Computed values

DFT (PBEsol) predicts that Pca2₁ HfO2 with 18.8% Y on cation sites, compensated by vacancies on 4.69% of O sites (zero stress, single Hf26Y6O61 SQS, single domain, axis 1 ∥ long axis, axis 3 ∥ P (fluorite reference)) (remark: not checked against measurements; the polar phase is strongly distorted) has an elastic constant C44 of 70 GPa, an elastic constant C55 of 57 GPa and an elastic constant C66 of 80 GPa.
r2SCAN meta-GGA predicts that Pca2₁ ZrO2 with 3.12% Ca on cation sites, compensated by vacancies on 1.56% of O sites ((111) film, -1% biaxial strain, Zr31CaO63 SQS cell, single domain, axis 1 = long axis, axis 3 ∥ P (fluorite reference)) (remark: not checked against measurements) has an elastic constant C44 of 83 GPa, an elastic constant C55 of 80 GPa and an elastic constant C66 of 114 GPa.
r2SCAN meta-GGA gives Ti-doped polar orthorhombic ZrO2 (Pca2₁) with Ti on 6.25% of cation sites ((111) film, -2% biaxial strain, Zr30Ti2O64 SQS cell, single domain, axis 1 = long axis, axis 3 ∥ P (fluorite reference)) (remark: not checked against measurements) an elastic constant C44 of 86 GPa, an elastic constant C55 of 89 GPa and an elastic constant C66 of 128 GPa.
r2SCAN meta-GGA predicts that Pca2₁ ZrO2 with 6.25% Tb on cation sites, compensated by vacancies on 1.56% of O sites (zero stress, single Zr30Tb2O63 SQS, single domain, axis 1 ∥ long axis, axis 3 ∥ P (fluorite reference)) (remark: not checked against measurements) has an elastic constant C44 of 75 GPa, an elastic constant C55 of 72 GPa and an elastic constant C66 of 106 GPa.
r2SCAN meta-GGA gives polar orthorhombic (Pca21) HfO2 with Y on 12.5% of the cation sites, Ti on 6.25% of the cation sites and compensating vacancies on 3.12% of the O sites (stress-free, one quasi-random Hf26Y4Ti2O62 cell, single domain, axis 1 the long one and 3 along the polarization as counted from fluorite) (remark: not checked against measurements; the polar phase is strongly distorted) an elastic constant C44 of 77 GPa, an elastic constant C55 of 68 GPa and an elastic constant C66 of 91 GPa.
r2SCAN+rVV10 gives polar orthorhombic (Pca21) Hf0.5Zr0.5O2 with Si on 3.12% of the cation sites (stress-free, one quasi-random Zr16Hf15SiO64 cell, single domain, axis 1 the long one and 3 along the polarization as counted from fluorite) (remark: not checked against measurements) an elastic constant C44 of 91 GPa, an elastic constant C55 of 93 GPa and an elastic constant C66 of 127 GPa.
DFT (PBEsol) predicts that Pca2₁ Hf0.5Zr0.5O2 with 12.5% Gd on cation sites, compensated by vacancies on 3.12% of O sites ((001) film, 0% biaxial strain, Hf14Zr14Gd4O62 SQS cell, single domain, axis 1 = long axis, axis 3 ∥ P (fluorite reference)) (remark: not checked against measurements) has an elastic constant C44 of 71 GPa, an elastic constant C55 of 58 GPa and an elastic constant C66 of 94 GPa.
DFT-LDA gives polar orthorhombic (Pca21) ZrO2 with Nb on 6.25% of the cation sites and N on 3.12% of the anion sites (stress-free, one quasi-random Zr30Nb2O62N2 cell, single domain, axis 1 the long one and 3 along the polarization as counted from fluorite) (remark: not checked against measurements) an elastic constant C44 of 86 GPa, an elastic constant C55 of 92 GPa and an elastic constant C66 of 128 GPa.
HSE06 hybrid DFT gives Sc/Nb co-substituted Pca2₁ ZrO2 (Sc on 3.12% of cation sites, Nb on 3.12% of cation sites) (zero stress, single Zr30ScNbO64 SQS, single domain, axis 1 ∥ long axis, axis 3 ∥ P (fluorite reference)) (remark: not checked against measurements) an elastic constant C44 of 89 GPa, an elastic constant C55 of 81 GPa and an elastic constant C66 of 120 GPa.
HSE06 hybrid DFT gives Pca2₁ HfO2 with 6.25% Sc on cation sites, compensated by vacancies on 1.56% of O sites (zero stress, single Hf30Sc2O63 SQS, single domain, axis 1 ∥ long axis, axis 3 ∥ P (fluorite reference)) (remark: not checked against measurements) an elastic constant C44 of 92 GPa, an elastic constant C55 of 84 GPa and an elastic constant C66 of 124 GPa.
DFT (PBEsol) predicts that charge-compensated Gd/Sc co-doped polar orthorhombic ZrO2 (Pca2_1) with Gd on 3.12% and Sc on 3.12% of cation sites and vacancies on 1.56% of O sites (zero stress, single Zr30GdScO63 SQS, single domain, axis 1 ∥ long axis, axis 3 ∥ P (fluorite reference)) (remark: not checked against measurements) has an elastic constant C44 of 76 GPa, an elastic constant C55 of 75 GPa and an elastic constant C66 of 108 GPa.
HSE06 hybrid DFT predicts that HfO2:Sn (polar orthorhombic, Pca2_1) with Sn on 6.25% of cation sites and 3.12% of O sites vacant, the vacancies uncompensated (zero stress, single Hf30Sn2O62 SQS, single domain, axis 1 ∥ long axis, axis 3 ∥ P (fluorite reference)) (remark: not checked against measurements) has an elastic constant C44 of 89 GPa, an elastic constant C55 of 81 GPa and an elastic constant C66 of 111 GPa.
r2SCAN meta-GGA predicts that Pca2₁ Hf0.75Zr0.25O2 with 12.5% La on cation sites, compensated by vacancies on 3.12% of O sites (zero stress, single Hf21Zr7La4O62 SQS, single domain, axis 1 ∥ long axis, axis 3 ∥ P (fluorite reference)) (remark: not checked against measurements) has an elastic constant C44 of 55 GPa, an elastic constant C55 of 52 GPa and an elastic constant C66 of 80 GPa.
DFT (PBEsol) predicts that Pca2₁ ZrO2 with 6.25% La on cation sites, compensated by vacancies on 1.56% of O sites ((111) film, 0% biaxial strain, Zr30La2O63 SQS cell, single domain, axis 1 = long axis, axis 3 ∥ P (fluorite reference)) (remark: not checked against measurements) has an elastic constant C44 of 76 GPa, an elastic constant C55 of 71 GPa and an elastic constant C66 of 102 GPa.
HSE06 hybrid DFT gives Sn-doped polar orthorhombic HfO2 (Pca2₁) with Sn on 6.25% of cation sites (zero stress, single Hf30Sn2O64 SQS, single domain, axis 1 ∥ long axis, axis 3 ∥ P (fluorite reference)) (remark: not checked against measurements) an elastic constant C44 of 98 GPa, an elastic constant C55 of 80 GPa and an elastic constant C66 of 130 GPa.
r2SCAN meta-GGA gives polar orthorhombic (Pca21) HfO2 with Ti on 12.5% of the cation sites ((111) film at +2% biaxial strain, one quasi-random Hf28Ti4O64 cell, single domain, axis 1 the long one and 3 along the polarization as counted from fluorite) (remark: not checked against measurements) an elastic constant C44 of 82 GPa, an elastic constant C55 of 6 GPa and an elastic constant C66 of 91 GPa.
DFT (PBEsol) predicts that charge-compensated Y/Si co-doped polar orthorhombic HfO2 (Pca2_1) with Y on 12.5% and Si on 6.25% of cation sites and vacancies on 3.12% of O sites (zero stress, single Hf26Y4Si2O62 SQS, single domain, axis 1 ∥ long axis, axis 3 ∥ P (fluorite reference)) (remark: not checked against measurements; the polar phase is strongly distorted) has an elastic constant C44 of 63 GPa, an elastic constant C55 of 50 GPa and an elastic constant C66 of 85 GPa.
DFT (PBEsol) predicts that Pca2₁ ZrO2 with 18.8% Cr on cation sites, compensated by vacancies on 4.69% of O sites (zero stress, single Zr26Cr6O61 SQS, single domain, axis 1 ∥ long axis, axis 3 ∥ P (fluorite reference)) (remark: not checked against measurements) has an elastic constant C44 of 70 GPa, an elastic constant C55 of 44 GPa and an elastic constant C66 of 76 GPa.
HSE06 hybrid DFT predicts that Y/Nb co-substituted Pca2₁ HfO2 (Y on 6.25% of cation sites, Nb on 6.25% of cation sites) (zero stress, single Hf28Y2Nb2O64 SQS, single domain, axis 1 ∥ long axis, axis 3 ∥ P (fluorite reference)) (remark: not checked against measurements) has an elastic constant C44 of 95 GPa, an elastic constant C55 of 86 GPa and an elastic constant C66 of 128 GPa.
DFT (PBEsol) gives Pca2₁ Hf0.5Zr0.5O2 with 18.8% Yb on cation sites, compensated by vacancies on 4.69% of O sites (zero stress, single Hf13Zr13Yb6O61 SQS, single domain, axis 1 ∥ long axis, axis 3 ∥ P (fluorite reference)) (remark: not checked against measurements; the polar phase is strongly distorted) an elastic constant C44 of 66 GPa, an elastic constant C55 of 59 GPa and an elastic constant C66 of 83 GPa.
DFT (PBEsol) gives charge-compensated Y/Gd co-doped polar orthorhombic Hf0.5Zr0.5O2 (Pca2_1) with Y on 3.12% and Gd on 3.12% of cation sites and vacancies on 1.56% of O sites (zero stress, single Hf15Zr15YGdO63 SQS, single domain, axis 1 ∥ long axis, axis 3 ∥ P (fluorite reference)) (remark: not checked against measurements) an elastic constant C44 of 81 GPa, an elastic constant C55 of 77 GPa and an elastic constant C66 of 112 GPa.
DFT-LDA predicts that polar orthorhombic (Pca21) HfO2 with Y on 6.25% of the cation sites and compensating vacancies on 1.56% of the O sites ((001) film at +2% biaxial strain, one quasi-random Hf30Y2O63 cell, single domain, axis 1 the long one and 3 along the polarization as counted from fluorite) (remark: not checked against measurements) has an elastic constant C44 of 86 GPa, an elastic constant C55 of 76 GPa and an elastic constant C66 of 110 GPa.
HSE06 hybrid DFT predicts that Lu/Ta co-substituted Pca2₁ Hf0.5Zr0.5O2 (Lu on 6.25% of cation sites, Ta on 6.25% of cation sites) (zero stress, single Hf14Zr14Lu2Ta2O64 SQS, single domain, axis 1 ∥ long axis, axis 3 ∥ P (fluorite reference)) (remark: not checked against measurements) has an elastic constant C44 of 93 GPa, an elastic constant C55 of 85 GPa and an elastic constant C66 of 126 GPa.
HSE06 hybrid DFT gives Pca2₁ ZrO2 with 12.5% Fe on cation sites, compensated by vacancies on 3.12% of O sites (zero stress, single Zr28Fe4O62 SQS, single domain, axis 1 ∥ long axis, axis 3 ∥ P (fluorite reference)) (remark: not checked against measurements; the polar phase is strongly distorted) an elastic constant C44 of 69 GPa, an elastic constant C55 of 49 GPa and an elastic constant C66 of 78 GPa.